First-principles data

compound & symmetry & case & method & remark & result \\
\hline
ZnTi₄GeC₂(112̄0) surface & P6̄m2 & 4.6 Å thin film & PET-MAD-S 1.6 (machine-learned potential) & - & surface energy 2.48 J/m² \\
FrAt & Pm-3m & I substituting for At, 1 in 16 & HSE06 hybrid DFT & - & calculated widest gap near the Fermi level 3.456 eV; calculated gap between filled and empty levels 3.456 eV \\
UHg2 & P6/mmm & (10-10) surface, 17.6 Å film & HSE06 hybrid DFT & doubtful: it includes the strain energy of another functional's geometry & surface energy 0.92 J/m² \\
Co₂Fe₇(0001) surface & P3̄m1 & 14.6 Å thin film & PET-OMat-S (machine-learned potential) & - & surface energy 2.84 J/m² \\